Within the study of a defect (r2SCAN, along one configuration coordinate), an In atom occupying a Sn lattice site in tin disulfide [#227] is found to have a full width at half height of the defect luminescence band at 300 K of 0.38 eV and a defect electron-phonon coupling strength (Huang-Rhys S) of 18.4. L-LiTa$_3$O$_8$ was studied in r2SCAN, where its modulus of elasticity in shear equals 71 GPa and its modulus of elasticity in tension equals 178 GPa. Sr$_2$Mg$_{12}$Pt$_7$ [#174] (compare: mixture) was studied in LDA against the same mixture relaxed again, where its LDA decomposition energy (compound minus competing-phase mixture) equals 8 meV atom⁻¹. Within r2SCAN+U, CuMg$_2$V$_2$O$_8$ [#14] is found to have a bulk modulus K of 113 GPa. Within r2SCAN, BaHo2O4 [Pnma] is found to have a volume per atom of 15.3 A^3/atom. Mg$_2$Al$_2$Se$_4$S [#164] was studied in r2SCAN+rVV10, where its mass density equals 3.71 g/cm^3, its energy relative to the most stable decomposition products equals 30 meV atom⁻¹ and its cohesive energy (E$_{coh}$) equals 4.02 eV per atom. Within r2SCAN, a dilute W solute in Ti6C5 [C2/m] is found to have a W solution enthalpy of -0.05 eV, a tungsten solution energy E$_{sol}$ at saturation of -0.05 eV and a relaxation volume of the W solute of -0.5 Å³. an ordered Cd$_{0.2}$Zn$_{0.8}$Te(10$\bar{1}$0) slab [#156] was studied in r2SCAN+rVV10, where its E$_{surf}$ equals 0.36 J/m2. Cd2ZnTe3 [Cc] was studied in a fit to the RPA's screening (on r2SCAN's bands), where its inverse screening length μ equals 1.14 Å⁻¹. a cubic double perovskite Ba$_2$CaMoO$_6$(110) slab was studied in r2SCAN, where its E$_{surf}$ equals 1.00 J/m2. Mg$_4$Ti$_5$MoO$_{16}$ [#1] was studied in r2SCAN, where its ΔH$_f$ equals -3.05 eV per atom. RbGaO$_2$ [#61] was studied in r2SCAN, where its modulus of elasticity in shear equals 33 GPa and its modulus of elasticity in tension equals 85 GPa. Cs2HfF6 [P-3m1] was studied in HSE06, where its theoretical E$_{gap}$ equals 9.38 eV. LiHf2N3 [Cmcm] was studied in r2SCANh, where its volume per atom equals 13.4 A^3/atom. sodium aluminum sulfate [#12] was studied in r2SCAN, where its net magnetization equals 0.00 μB per atom. a SiSeS(100) slab [#14] was studied in r2SCAN+rVV10, where its E$_{surf}$ equals 0.11 J/m2.